DFT results

Formula  Symmetry  Case  Theory  Remark  Result
Sc4In2AlN7  R3m  -0.75% uniaxial strain along [0001]  DFT-PBE  -  energy relative to the unstrained cell 0.781 meV/atom; uniaxial stress, positive in tension -2.697 GPa
CoRuGeSi  Pm  -  PET-OMat-S (machine-learned potential)  -  bulk modulus 177 GPa
InAuSb2  P3m1  -  SevenNet-l3i5 (machine-learned potential)  doubtful: it relaxed to a cell whose proportions differ from the given one's by over 8%; without LO-TO splitting  highest zone-center phonon frequency 161 cm⁻¹
Ga2Al3N5  R3m  -  DFT (LDA)  doubtful: it includes the strain energy of another functional's geometry  formation energy -1.5 eV per atom
SnSiGe2  P-4m2  -  PET-OMAD-S (machine-learned potential)  -  shear modulus (Hill average) 28.40 GPa; Young's modulus (Hill average) 73.56 GPa; elastic constant C11 103.9 GPa; elastic constant C12 30.39 GPa; elastic constant C13 45.91 GPa; elastic constant C33 85.97 GPa
Y2Ga3N5  I4/mmm  on the lattice of Y2Sc3N5  DFT (r2SCAN)  -  lowest optical phonon at the zone centre (negative if imaginary) -288.4 cm⁻¹
TaNbB2  P21/m  P21/m order with 60% unlike pairs  PET-OMat-S (machine-learned potential)  -  energy relative to the Amm2 order 0.784 meV/atom
MgZn2O3  P3m1  +1.5% biaxial strain in the (0001) plane  SevenNet-l3i5 (machine-learned potential)  -  energy relative to the unstrained cell 3.322 meV/atom; mean in-plane stress, positive in tension 2.821 GPa